monoclinic USb2O6 (C2/m) was studied in r2SCAN and r2SCAN+rVV10, where its static εr equals 17.6.
Ca3Si2O7 (P21/c) (at 300 K) was studied in DFT (r2SCAN), where its frequency at 50% cumulative lattice thermal conductivity for 100 nm grains equals 71 cm⁻¹ and its frequency at 90% cumulative lattice thermal conductivity for 100 nm grains equals 275 cm⁻¹.
Within DFT (r2SCAN), Sr3AgSbO6 (R-3c) is found to have an electron–LO-phonon coupling constant αe of 2.01, a polaron binding energy for electrons of 106 meV, an electron-polaron mass m_pol of 0.56 mₑ, an αh of 8.18 and an averaged LO-phonon energy ELO of 51 meV.
Electrons in olivine-type CaYGaO4 (Pnma) was studied in r2SCAN with spin–orbit coupling, where its Seebeck coefficient at 300 K and a carrier concentration of 1e+18 cm⁻³ equals -392 μV K⁻¹, its Seebeck coefficient at 300 K and a carrier concentration of 1e+19 cm⁻³ equals -202 μV K⁻¹ and its Seebeck coefficient at 300 K and a carrier concentration of 1e+20 cm⁻³ equals -63 μV K⁻¹.
monoclinic LuWO4 (P2/c) was studied in r2SCAN+U, where its √⟨u_a²⟩ of O at 298 K equals 0.075 angstrom, its rms displacement of O along the b axis at 298 K equals 0.076 angstrom and its 298 K rms displacement ⟨u_c²⟩^(1/2) of oxygen atoms equals 0.077 angstrom.
Within DFT (r2SCAN), rhombohedral Ba3W2O9 (R-3c) is found to have an a-axis thermal pressure coefficient at 300 K of 3.9 MPa/K, a temperature derivative of thermal pressure in the b direction at 300 K of 3.9 MPa/K and a thermal pressure coefficient along the c axis at 300 K of 4.2 MPa/K.
Within HSE06 with spin–orbit coupling, electron carriers in monoclinic HfZrS6 (Pm) is found to have a peak thermoelectric power factor per relaxation time at 300 K of 7.9 ×10¹⁰ W/(m K² s), a peak thermoelectric power factor per relaxation time at 600 K of 16 ×10¹⁰ W/(m K² s) and a peak thermoelectric power factor per relaxation time at 900 K of 24 ×10¹⁰ W/(m K² s).
Within DFT (r2SCAN), CaZrV2O8 (I-4m2) is found to have a maximum squared thickness-shear coupling factor of 0.1 %, a maximum effective transverse piezoelectric coefficient e31,f of 0.12 C m⁻² and a maximum harvesting FOM (e31,f)²/(ε_0ε_r) of 0.08 GPa.
Holes in Sb8Se9S3 (P-1) was studied in hybrid DFT (HSE06), where its Seebeck coefficient at 300 K and a carrier concentration of 1e+18 cm⁻³ equals 593 μV K⁻¹, its Seebeck coefficient at 300 K and a carrier concentration of 1e+19 cm⁻³ equals 396 μV K⁻¹, its Seebeck coefficient at 300 K and a carrier concentration of 1e+20 cm⁻³ equals 204 μV K⁻¹ and its Seebeck coefficient at 300 K and a carrier concentration of 1e+21 cm⁻³ equals 47 μV K⁻¹.
Within r2SCAN+U, monoclinic SrFeF5 (C2/c) (remark: without LO-TO splitting) is found to have a highest optical phonon frequency at Γ of 572 cm⁻¹.
Within DFT (r2SCAN), cubic Li9NS3 (Pm-3m) is found to have an rms vibrational amplitude of lithium along a single axis at T = 298 K of 0.127 angstrom, an rms vibrational amplitude of nitrogen along a single axis at T = 298 K of 0.083 angstrom and an rms vibrational amplitude of sulfur along a single axis at T = 298 K of 0.090 angstrom.
Within DFT (r2SCAN), hexagonal Ba3Nb6Si4O26 (P-62m) is found to have a shortest Si–O bond length of 1.60 angstrom, a shortest Nb–O bond length of 1.92 angstrom and a shortest Ba–O bond length of 2.88 angstrom.
monoclinic Ba2Pd(PO4)2 (C2/m) was studied in DFT (r2SCAN), where its rms vibrational amplitude of barium along a single axis at T = 0 K equals 0.037 angstrom, its rms vibrational amplitude of palladium along a single axis at T = 0 K equals 0.035 angstrom, its rms vibrational amplitude of phosphorus along a single axis at T = 0 K equals 0.042 angstrom and its rms vibrational amplitude of oxygen along a single axis at T = 0 K equals 0.060 angstrom.
rhombohedral RbSmO2 (R-3m) was studied in DFT (r2SCAN), where its formation energy equals -2.86 eV atom⁻¹.
Within r2SCAN and r2SCAN+rVV10, trigonal Cd2SeS (P3m1) (remark: signs depend on the cell's orientation) is found to have an ionic contribution to the Pockels coefficient r33 of 1.03 pm/V, an ionic contribution to the Pockels coefficient r13 of -0.58 pm/V, an ionic contribution to the Pockels coefficient r51 of -0.52 pm/V and an ionic contribution to the Pockels coefficient r22 of -0.08 pm/V.
Within r2SCAN and PBEsol, orthorhombic GdScS3 (Pnma) is found to have a frequency ω of the strongest infrared-active mode of 235 cm⁻¹, an integrated intensity of the strongest infrared absorption band of 745 km/mol, a ΣI_IR of 3682 km/mol and a largest ωLO among the polar modes of 377 cm⁻¹.